First-principles data

SevenNet-0 (machine-learned potential) predicts that RhCo (P-3m1, trigonal) has a bulk modulus of 216 GPa.
MACE-MPA-0 (machine-learned potential) gives Pb2AlNbO6 (P4/mmm) a bulk modulus of 166 GPa.
In experiments on Te (P3121), the bulk modulus is 23 GPa (measurement temperature between 1 and 300 K). DFT-LDA gives tellurium (Te) (C2/m, monoclinic) a bulk modulus of 59 GPa.
PET-MAD-S 1.6 (machine-learned potential) gives Sn2Zn3SeTe4 (Cm, monoclinic) a bulk modulus of 18 GPa.
In experiments on InN (Fm-3m), the bulk modulus is 170 GPa (rocksalt). GGA-PBE gives rock salt indium nitride (Fm-3m, cubic) a bulk modulus of 158 GPa.
rigid-ion Morse (force field) gives Ba3Zr2TiO9 (P4/mmm, tetragonal) a bulk modulus of 175 GPa.
MACE-MPA-0 (machine-learned potential) predicts that In4PN3 (P-43m) has a bulk modulus of 108 GPa.
As measured, AlPO4 (berlinite, P3121) has a bulk modulus of 36 GPa (single crystal, isothermal, K' assumed 4, diamond anvil cell XRD). PBE+D3(BJ) gives aluminium phosphate (AlPO4) (I-4, tetragonal) a bulk modulus of 23 GPa.
SevenNet-0 (machine-learned potential) predicts that FeCo2Mn (P4mm, tetragonal) has a bulk modulus of 385 GPa.
In the lab, CdSe (P63mc) shows a bulk modulus of 53.2 GPa (ultrasonics). GGA-PBE predicts that cadmium selenide (CdSe) (P3_221, trigonal) has a bulk modulus of 36 GPa.
PET-MAD-S 1.6 (machine-learned potential) predicts that NaBaGaF6 (P312, trigonal) has a bulk modulus of 52 GPa.
Measurements on Fe0.8Ni0.2 (alloy, ε (hcp), P63/mmc) find a bulk modulus of 171.8 GPa (high-pressure phase, extrapolated to zero pressure, diamond-anvil XRD). MACE-MPA-0 (machine-learned potential) predicts that Fe4Ni (Fmmm) has a bulk modulus of 194 GPa.
r²SCAN gives Ni2AgGe (Fm-3m) (on the lattice of Ni2ZnGe) a bulk modulus of 257 GPa.
PET-MAD-S 1.6 (machine-learned potential) predicts that Ta3Mo5 (Pmmm, orthorhombic) has a bulk modulus of 176 GPa.
GGA-PBEsol gives MoTa2 (P-3m1) a bulk modulus of 230 GPa.
PET-MAD-S 1.6 (machine-learned potential) gives CdHgZnS3 (P3m1) a bulk modulus of 61 GPa.